Simulation summary

According to r²SCAN+rVV10 and HSE06, Ag2OF3 (space group P-1, no. 2) has a static dielectric constant κ of 7.9.
According to PBEsol+U, CrF3 (space group R-3c, no. 167) has a static dielectric constant κ of 5.8.
At the DFT-r2SCAN level, Ta2Sr3O8 (space group C2/c, no. 15) shows a static dielectric constant κ of 10.6.
At the r²SCAN and r²SCAN+rVV10 level, C10H24CdCl2N4S2 (space group P-1, no. 2) shows a static dielectric constant κ of 4.8.
According to PBEsol+U, Sr2Cu3O4Br2 (space group I4/mmm) has a static dielectric constant κ of 10.1.
According to DFT-r2SCAN, Rb3CoC6N6 (space group P2_1/c, no. 14) has a static dielectric constant κ of 5.2.
According to r²SCAN and r²SCAN+rVV10, InRb3S3 (space group C2/m, no. 12) has a static dielectric constant κ of 6.9.
At the r²SCAN and HSE06 level, RuPdF6 (space group R-3, no. 148) shows a static dielectric constant κ of 5.7.
According to r²SCAN and r²SCAN+rVV10, CaBi2O7B2 (space group Pnma, no. 62) has a static dielectric constant κ of 19.3.
At the r²SCAN and r²SCAN+rVV10 level, Pb2Ti3O8 (space group C2/m) shows a static dielectric constant κ of 52.4.
According to DFT-r2SCAN, La4O4SeS2 (space group Amm2, no. 38) has a static dielectric constant κ of 17.4.
At the DFT-r2SCAN level, WSrBa2O6 (space group R-3, no. 148) shows a static dielectric constant κ of 28.4.